crystal; symmetry; case; functional; mean density of states in a window of roughly ±0.2 eV centred on EF [states/eV per atom]
hexagonal MoTaN2(11-20); P63/mmc; 4.4 Å film; rev-vdW-DF2; 0.810